Calculated properties

formula & case & functional & d$_{min}$(N–Ru), adsorbate N to surface Ru [Å] & N–O bond length in the adsorbate [Å] \\
\hline
NO adsorbed on Ru(0001) with a precoverage of 2.9 PF$_3$ nm⁻² & 1.02 nm² cell & rev-vdW-DF2 & 2.03 & 1.22 \\